When trigonal chromium silicide Cr2Si [P-3m1, #164] ((11-20)-plane biaxial strain: -0.8%) is calculated with DFT (PBE) (remark: doubtful), the strain normal to the (11-20) plane is 0.678 %. We ran r2SCAN meta-GGA on trigonal beryllium zinc sulfide BeZn3S4 [P3m1, #156] ((11-20)-plane biaxial strain: +1%) and found that its strain normal to the (11-20) plane is -0.759 %. When hexagonal intermetallic YCd2 [P6/mmm, #191] ((11-20)-plane biaxial strain: +3%) is calculated with DFT (PBE), the strain normal to the (11-20) plane is -1.651 %. When Ge2Ti2Te5 [P-3m1] (+1.5% biaxial strain in the (11-20) plane) is calculated with rev-vdW-DF2, the strain normal to the (11-20) plane is -0.816 %. We ran DFT (PBE) on rhombohedral indium gallium nitride InGa5N6 [R3, #146] ((11-20)-plane biaxial strain: +0.8%) and found that its strain normal to the (11-20) plane is -0.498 %. We ran DFT (PBEsol) on trigonal cadmium zinc sulfide CdZnS2 [P3m1, #156] ((11-20)-plane biaxial strain: +3%) and found that its strain normal to the (11-20) plane is -2.735 %. When rhombohedral rubidium yttrium sulfide RbYS2 [R-3m, #166] ((11-20)-plane biaxial strain: -1%) is calculated with DFT (PBE), the strain normal to the (11-20) plane is 0.568 %. We ran DFT (PBEsol) on rhombohedral bismuth antimonide BiSb [R3m, #160] ((11-20)-plane biaxial strain: +4.5%) and found that its strain normal to the (11-20) plane is -2.612 %. When CuPt-ordered Ga2PAs [R3m, #160] ((11-20)-plane biaxial strain: +1.5%) is calculated with DFT (PBEsol), the strain normal to the (11-20) plane is -0.757 %. When hcp Au [P63/mmc] (-0.8% biaxial strain in the (11-20) plane) is calculated with DFT (PBE), the strain normal to the (11-20) plane is 1.510 %. When rhombohedral indium chromium oxide InCrO3 [R3c, #161] ((11-20)-plane biaxial strain: -2%) is calculated with DFT (PBE), the strain normal to the (11-20) plane is 1.701 %. When the gallium nitride GaN ((11-20)-plane biaxial strain: +1.2%) is calculated with DFT (PBEsol), the strain normal to the (11-20) plane is -0.714 %. When rhombohedral yttrium zinc oxide Y2ZnO4 [R3m, #160] ((11-20)-plane biaxial strain: -4.5%) is calculated with DFT (PBE), the strain normal to the (11-20) plane is 5.232 %. We ran DFT (PBEsol) on hexagonal diamond Sn ((11-20)-plane biaxial strain: -1%) and found that its strain normal to the (11-20) plane is 0.705 %. When B2NP [R3m] (-0.8% biaxial strain in the (11-20) plane) is calculated with DFT (PBEsol), the strain normal to the (11-20) plane is 0.314 %. We ran DFT-LDA on hexagonal YZn3PAs2 [P-6m2, #187] ((11-20)-plane biaxial strain: +0.75%) and found that its strain normal to the (11-20) plane is -0.689 %. When hexagonal YAlO3 ((11-20)-plane biaxial strain: +4.5%) is calculated with DFT (PBE), the strain normal to the (11-20) plane is -3.775 %. We ran r2SCAN meta-GGA on corundum-type Mg4Ta2O9 [P-3c1, #165] ((11-20)-plane biaxial strain: +1.5%) and found that its strain normal to the (11-20) plane is -1.045 %. When rhombohedral yttrium lutetium oxide YLuO3 [R32, #155] ((11-20)-plane biaxial strain: +1%) is calculated with DFT (PBE), the strain normal to the (11-20) plane is -0.840 %. When WMoCo6 [P-6m2] (-0.8% biaxial strain in the (11-20) plane) is calculated with DFT (PBE), the strain normal to the (11-20) plane is 0.599 %. We ran DFT (PBEsol) on trigonal intermetallic Co3Cu [P-3m1, #164] ((11-20)-plane biaxial strain: +0.75%) and found that its strain normal to the (11-20) plane is -0.544 %. When trigonal CoCuSbP [P3m1, #156] ((11-20)-plane biaxial strain: -1%) is calculated with DFT (PBE), the strain normal to the (11-20) plane is 1.053 %. We ran r2SCAN meta-GGA on hexagonal thorium ruthenium silicide ThRu3Si2 [P6/mmm, #191] ((11-20)-plane biaxial strain: +2%) and found that its strain normal to the (11-20) plane is -1.582 %.